formula, symmetry, case, functional, remark, isotropic ²⁹Si hyperfine coupling a [MHz], axial ²⁹Si hyperfine coupling b (A∥ = a + 2b) [MHz]
4H-silicon carbide, -, "Re_Si defect, 4H polytype, charge 0, spin 1/2, on the hexagonal site of Si, about Cs symmetry, nucleus: Si with 4 C at 1.86 to 1.89 Å, 3.11 Å from the atom with the most spin", PBEsol on HSE06 geometries, a mean over unlike nuclei or directions; the isotropic part lacks core polarization, -17.8, -3.24
silicon-I, -, "S_Si–Ni_i, charge +1, spin 1/2, about C1 symmetry, nucleus: Si with 4 Si at 2.35 to 2.36 Å, 4.64 Å from the atom with the most spin", DD-PBE0 on HSE06 geometries, the isotropic part lacks core polarization, -29.4, -2.27
β-Si3N4, P63/m, "Al on Si's site next to Si on N's site, charge +1, spin 1/2, on the N site with 3 Si at a mean 1.73 Å, about C1 symmetry, nucleus: Si with 1 N at 1.92 Å, 2 Si at 2.21 Å and 1 Al at 2.49 Å, part of the defect and with the most spin", PBEsol on HSE06 geometries, this charge is never the stable one; the isotropic part lacks core polarization, -232, -67.1
α-quartz silica, P3221, "Ga_Si–Mg_Si, charge 0, spin 1/2, about C1 symmetry, nucleus: Si with 4 O at 1.60 to 1.62 Å, 3.58 Å from the atom with the most spin", DD-PBE0 on HSE06 geometries, the isotropic part lacks core polarization, 0.23, -0.31